Calculated properties

[vdW-DF-C09] (101)-oriented Ca3Pd2 surface (space group P4/mbm), 14.5 Å film: D(E) averaged from about 0.2 eV below to about 0.2 eV above EF = 0.515 states/eV per atom
[DFT-PBEsol] (001)-oriented NiTi surface (space group P21/m), 9.3 Å film: D(E) averaged from about 0.2 eV below to about 0.2 eV above EF = 0.800 states/eV per atom
[DFT-r2SCAN] (11-20)-oriented Zr3C2 surface (space group R-3m), 8.3 Å film: D(E) averaged from about 0.2 eV below to about 0.2 eV above EF = 0.564 states/eV per atom
[DFT-HSE06] Fe10Si, (100) film, about 10 Å thick, with Ni for the outermost Fe: D(E) averaged from about 0.2 eV below to about 0.2 eV above EF = 0.286 states/eV per atom, spin polarization P close to the Fermi level = -29.53 %, largest local spin magnetic moment μ_spin = 3.199 μ_B
[r²SCAN+SOC] (010)-oriented La4GeP2 surface (space group Cmcm), 13.7 Å film: D(E) averaged from about 0.2 eV below to about 0.2 eV above EF = 0.636 states/eV per atom
[DFT-r2SCAN] SrAg2SbAs (space group P4/nmm) (remark: doubtful): D(E) averaged from about 0.2 eV below to about 0.2 eV above EF = 0.408 states/eV per atom
[HSE03] Sc8Te (space group P-62m): D(E) averaged from about 0.2 eV below to about 0.2 eV above EF = 0.796 states/eV per atom
[DFT-r2SCAN] CaPdAuGa2, thin film exposing the (100) face, about 8 Å thick (on the ordered crystal's own axes), with Cu for the outermost Au: D(E) averaged from about 0.2 eV below to about 0.2 eV above EF = 0.625 states/eV per atom
[DFT-r2SCAN] ZrTi5 (space group P-62m), (10-10) surface, 8.9 Å film: D(E) averaged from about 0.2 eV below to about 0.2 eV above EF = 1.174 states/eV per atom
[DFT-r2SCAN] Sr2MgZn (space group Fm-3m), (110) surface, 8.4 Å film (remark: doubtful): D(E) averaged from about 0.2 eV below to about 0.2 eV above EF = 1.042 states/eV per atom
[HSEsol+SOC] ordered LaGa0.5Al2.5 (space group Amm2) (remark: doubtful): D(E) averaged from about 0.2 eV below to about 0.2 eV above EF = 0.244 states/eV per atom
[DFT-PBEsol] V4N3, thin film exposing the (100) face, about 8 Å thick: D(E) averaged from about 0.2 eV below to about 0.2 eV above EF = 0.789 states/eV per atom
[DFT-r2SCAN] SrMg2Rh2 (space group P4/mbm), (100) surface, 7.8 Å film: D(E) averaged from about 0.2 eV below to about 0.2 eV above EF = 0.602 states/eV per atom
[DFT-PBEsol] (101)-oriented TiTa2Ru5Al2 surface (space group P4/mmm), 12.1 Å film: D(E) averaged from about 0.2 eV below to about 0.2 eV above EF = 0.558 states/eV per atom
[r²SCAN+rVV10] La3CoAl3Si2 (space group P-62m), (10-10) surface, 6.1 Å film: D(E) averaged from about 0.2 eV below to about 0.2 eV above EF = 0.782 states/eV per atom
[DFT-r2SCAN] (100)-oriented V2WSi2 surface (space group P4/mbm), 9.7 Å film: D(E) averaged from about 0.2 eV below to about 0.2 eV above EF = 0.685 states/eV per atom
[DFT-PBEsol] (10-10)-oriented Y3Ir2NiAl3 surface (space group P-62m), 12.0 Å film: D(E) averaged from about 0.2 eV below to about 0.2 eV above EF = 0.762 states/eV per atom
[DFT-PBEsol] (110)-oriented CaYAgAl surface (space group F-43m), 12.8 Å film: D(E) averaged from about 0.2 eV below to about 0.2 eV above EF = 0.777 states/eV per atom
[DFT-HSE06] (101)-oriented Hf5Ru4In surface (space group P4/mmm), 9.4 Å film: D(E) averaged from about 0.2 eV below to about 0.2 eV above EF = 0.456 states/eV per atom
[HSE03] (110)-oriented MgScZr2 surface (space group P4mm), 8.9 Å film: D(E) averaged from about 0.2 eV below to about 0.2 eV above EF = 1.243 states/eV per atom
[HSE06+D3(BJ)] In2Sb2Se3Te3 (space group C2/m): D(E) averaged from about 0.2 eV below to about 0.2 eV above EF = 0.240 states/eV per atom
[vdW-DF-C09] (010)-oriented Ba6NO3F2 surface (space group C2/m), 11.7 Å film: D(E) averaged from about 0.2 eV below to about 0.2 eV above EF = 0.278 states/eV per atom
[DFT-r2SCAN] (001)-oriented In2Te surface (space group C2/m), 12.4 Å film: D(E) averaged from about 0.2 eV below to about 0.2 eV above EF = 0.211 states/eV per atom
[DFT-PBEsol] MgVN2 (space group R-3m), (10-10) surface, 5.0 Å film: D(E) averaged from about 0.2 eV below to about 0.2 eV above EF = 0.187 states/eV per atom, spin polarization P close to the Fermi level = 34.95 %, largest local spin magnetic moment μ_spin = 0.953 μ_B
[WC] (110)-oriented Au4Sn2Bi3 surface (space group C2/m), 7.9 Å film: D(E) averaged from about 0.2 eV below to about 0.2 eV above EF = 0.368 states/eV per atom
[DFT-PBEsol] La2PtPd, thin film exposing the (11-20) face, about 8 Å thick ({110} on the underlying cubic axes), with Gd for the outermost La (remark: doubtful): D(E) averaged from about 0.2 eV below to about 0.2 eV above EF = 1.470 states/eV per atom
[DFT-HSE06] (010)-oriented Fe4Pd3Ni surface (space group C2/m), 4.1 Å film: D(E) averaged from about 0.2 eV below to about 0.2 eV above EF = 0.213 states/eV per atom, spin polarization P close to the Fermi level = -4.39 %, largest local spin magnetic moment μ_spin = 3.489 μ_B
[mBEEF] (110)-oriented HfNbMn2 surface (space group Fm-3m), 4.3 Å film: D(E) averaged from about 0.2 eV below to about 0.2 eV above EF = 0.918 states/eV per atom, spin polarization P close to the Fermi level = -18.97 %, largest local spin magnetic moment μ_spin = 2.755 μ_B
[optB86b-vdW] Fe2Ga3 (space group P-3m1): D(E) averaged from about 0.2 eV below to about 0.2 eV above EF = 0.604 states/eV per atom, spin polarization P close to the Fermi level = -49.36 %, largest local spin magnetic moment μ_spin = 2.012 μ_B
[DFT (LDA)] (11-20)-oriented Hf2Ni4ZnAl surface (space group P-3m1), 10.1 Å film: D(E) averaged from about 0.2 eV below to about 0.2 eV above EF = 0.658 states/eV per atom
[DFT-r2SCAN] (100)-oriented Ti4Nb4Rh surface (space group I4/mmm), 9.6 Å film: D(E) averaged from about 0.2 eV below to about 0.2 eV above EF = 1.067 states/eV per atom
[optB88-vdW] (010)-oriented Ca3PdNi surface (space group P21/m), 6.2 Å film: D(E) averaged from about 0.2 eV below to about 0.2 eV above EF = 0.403 states/eV per atom